Simulation summary

Compound, Space group, Theory, ρ [g/cm³], Average nearest-neighbour interatomic distance [Å]
tetragonal BaSrZr₂O₆, I4/mmm, PBEsol, 5.792, 2.254